GGA-PBEsol gives ordered CeTe$_{0.5}$S$_{0.5}$ (space group P4/mmm) (-1% equibiaxial strain in (100)) a lattice constant c of 5.906 Å, a density of 6.986 g/cm³, a mean distance to the nearest neighbour of 2.953 Å, a shortest distance from S to its first shell of neighbours of 2.953 Å, a longest distance from S to its first shell of neighbours of 2.975 Å and a strain normal to the (100) plane of 0.781 %. In experiments on unstrained CdGa2S4 (defect chalcopyrite, I-4), a = 5.577, c = 10.08 Å (298 K) and the density is 4.03 g/cm³. GGA-PBEsol gives defect chalcopyrite cadmium thiogallate (space group I$\bar{4}$) (uniaxially strained by -3% along [100]) a lattice constant c of 10.42 Å, a density of 4.073 g/cm³, a mean distance to the nearest neighbour of 2.332 Å, a shortest distance from Cd to its first shell of neighbours of 2.504 Å, a longest distance from Cd to its first shell of neighbours of 2.512 Å and a mean transverse strain of 1.044 %.